Computed values

- an extra Y atom in amorphous Ta50Si20N30, relaxed from the largest voids, mean over sites: PBEsol on r²SCAN geometries (remark: not checked against measurements; a learned potential made the glass; an estimate, as the glass settled further at some sites) solution energy with bulk yttrium as the reference state -0.70 eV
- monoclinic HfO2 (P21/c), (Al(Hf) + v(O)) complex, on the O site with 4 Hf neighbours at a mean 2.20 Å, net spin 1 μB at charge 0 and 0 μB at charge -1, in a metastable form at charge 0: DFT-r2SCAN (remark: this method missed its lab check) acceptor ionization energy (0/−) 3.40 eV, (0/−) level's depth below the conduction band minimum 1.19 eV
- monoclinic ZrO2 (P21/c), interstitial Zr, net spin 1 μB at charge +1 and 0 μB at charge 0: HISS (remark: the host also self-traps holes; such values missed their lab check) vertical emission energy for radiative hole capture at charge state 0 4.71 eV, E_abs for hole photoemission to the valence band from q = +1 (vertical) 6.01 eV
- unmodified copper (110), ordered monolayer of the carboxylic acid C11H5F17O2 (R-COOH → RCOO* + ½ H2, R = 1H,1H,2H,2H-perfluorodecyl), 2.79 molecules per nm², 1 per cell: optB88-vdW on rev-vdW-DF2 geometries (remark: this kind of calculation missed its lab check; such changes were mostly too negative; noisy by about 0.05 eV; a thicker slab binds a little more weakly) ΔWF upon coating 0.84 eV
- p(2×1)-O/Mo(110) (0.5 ML, threefold hollow), C atom (bonded to 3 H and N; C-N 1.45 Å) of intact adsorbed HfCp(NMe2)3, coverage 0.89 per nm²: r²SCAN ΔSCF on r²SCAN+rVV10 geometries (remark: not checked against measurements; at best metastable, as a reacted form is lower; the hole is probably overscreened in this small cell) chemical shift ΔE_b of the C 1s core level, vacuum-referenced by adding the adsorbate-free surface's work function, relative to C bound to 3 H and N in an isolated HfCp(NMe2)3 molecule -0.55 eV
- Ru diffusion in the Σ9 symmetric tilt grain boundary of fcc Ir with (221) boundary plane and [1-10] tilt axis: DFT-PBEsol (remark: the same calculation in r2SCAN missed its lab check; not relaxed in its magnetic state) segregation energy referenced to the solute's lowest-energy site in bulk Ir (negative values favor segregation) -0.05 eV
- slab of orthorhombic Hf0.5Zr0.5O2 between the (001) faces of two tungsten electrodes, with a further 6.0 O atoms per square nanometre, W atom (bonded to 1 O at 1.95 Å, 1 N at 2.08 Å and 6 W at 2.72 to 3.32 Å; bonded to the added N; in the electrode's outer plane that the polarization points away from) at N on O's site (1.3 Å outside the electrode's outer plane that the polarization points away from) in a stack: LAK ΔSCF on r²SCAN geometries (remark: atoms' shifts narrowly missed their lab check; one small model of the interface; the stack has a lower, rebuilt form) W 4f7/2 core-electron binding energy (CEBE) from the Fermi level, with one-line calibration to experiment 31.42 eV, W 4f core-level shift relative to the mean binding energy inside the defect-free electrode 0.39 eV
- amorphous Si2N2O surface with 1.7 NH2/nm², 3.4 OH/nm² and 3.4 NH/nm², etch step (*O)Si(OH)3 + H2O(g) + H2O(g) → *OH + H2O(g) + Si(OH)4(g) (H2O breaking the last Si-O back bond, with a second H2O as the proton's relay; once the site has reacted with 2 H2O), at the Si that starts bonded to O at 1.62, O at 1.63, O at 1.63 and O at 1.68 Å, whose 1.68 Å bond breaks, 1.18 nm² cell: r²SCAN+rVV10 (remark: one patch of a glass that a learned potential made; one site of one small amorphous model; the saddle covers only a later part of the step; the surface is metastable, as it has a lower form) ZPE(TS) − ZPE(adsorbed reactant) -0.02 eV, zero-point energy correction to the TS energy with respect to the isolated reactants 0.18 eV
- gaseous SeMe(NEt2), name: (diethylamido)(methyl)selenium: r²SCAN-D4//ωB97X-D3(BJ) (remark: not checked against measurements) vertical IP 7.97 eV, adiabatic EA (anion relaxes to weakly associated fragments) 0.47 eV, vertical electron detachment energy of the weakly bound anionic fragment complex 2.28 eV
- F-43m ZnSe with [Al_Zn] = 1.4×10²¹ cm⁻³ (6.25% of Zn sites), periodic array of neutral dopants, at the undoped r2SCAN lattice, no spin-orbit coupling: HSE06 on r²SCAN geometries (remark: not checked against measurements) ΔE_V on doping (host-core aligned) -0.127 eV, spectral weight retained by the valence band edge 96 %, fraction of the valence band edge state on aluminum 0.3 %, change in CBM energy due to doping, with the host atom cores as reference -0.210 eV, band-unfolding weight of the CBM state 99 %, Al contribution to the conduction band minimum 3.5 %
- reaction of H3O⁺(aq) with the ScN model cluster ScF2(H2O)-NHSc(OH)2(H2O) that hydrolyzes the Sc–N bond, 3 further explicit waters, etchant at 1 mol/L, hydrolysis: ωB97M-V/SMD//B3LYP-D4 (remark: this method missed its lab check; the metal has fewer neighbors than in many solids, so may react far more easily than its film; the metal may hold too few waters; ωB97M-V's barriers on metals are below measured ones; forms with a further bridge, which can be much lower, were left out) gas-phase electronic contribution to the activation free energy at 25 °C 47.4 kJ/mol, continuum solvation contribution to the Gibbs energy of activation at 25 °C 12.4 kJ/mol, ZPE contribution to ΔG‡ at 25 °C -4.9 kJ/mol, thermal enthalpy part of the Gibbs energy barrier at 25 °C -4.4 kJ/mol, −TΔ‡S (25 °C) 9.9 kJ/mol
- polar orthorhombic (Pca21) ZrO2 with Sc on 3.12% of the cation sites and H on 1.56% of the anion sites, stress-free, one quasi-random Zr31ScO63H cell: DFT-PBEsol (remark: not checked against measurements) B_H 206 GPa, G_H 102 GPa
- the gas-phase protolysis GeCl(NH2)3 + NH3 → Ge(NH2)4 + HCl: CCSD(T)//ωB97X-D3(BJ) ΔH of reaction at 298 K 56.8 kJ/mol
- CoSi2 (Fm-3m), added Pd atom, having taken the site of one Co, which it pushed off: RPBE (remark: not checked against measurements) defect formation energy relative to the lowest-energy Pd site at the Co-rich limit where a native defect becomes spontaneous 0.10 eV, defect formation energy relative to the lowest-energy Pd site at the Si-rich limit where a native defect becomes spontaneous 1.01 eV, formation energy above that of the most favorable Pd site, for chemical potentials at the middle of their allowed range 0.56 eV
- alpha-Al2O3, (Ca(Al) + Cu(i)) complex, charge +2, spin 1, about C1 symmetry, nucleus: Ca with 6 O at 2.05 to 2.33 Å, part of the defect, 3.88 Å from the atom with the most spin: DD-PBE0 on HSE06 geometries (remark: the isotropic part lacks core polarization) isotropic ⁴³Ca hyperfine coupling a -0.37 MHz, anisotropic ⁴³Ca hyperfine constant b (A∥ = a + 2b) -0.30 MHz
- near-interface Si-N bond (regular, non-defective) in Si3N4 on polar-face Al0.25Ga0.75N, 1.1 Å into the amorphous Si3N4 from interface 2, the N face, (000-1), of Al0.25Ga0.75N against Si3N4, total charge 0, reaction: Si-N + H2 → Si-H + H-N: DFT-r2SCAN (remark: one path at one site in one model; the bonds that change differ from those named; not checked against measurements) forward activation energy 2.36 eV, reverse activation energy 2.18 eV, total-energy change from initial to final state 0.18 eV